DFT results

When a phosphorus atom occupying a gallium lattice site (PGa) in cubic ordered Ga0.875Al0.125As (F-43m) (an ordered alloy, on the 4a site with 4 As neighbours at a mean 2.46 Å) is calculated with r2SCAN meta-GGA, the phosphorus Bader net charge at a total defect charge of +2 is -0.12 e, the phosphorus Bader net charge at a total defect charge of +1 is -0.05 e and the phosphorus Bader net charge at a total defect charge of 0 is 0.01 e.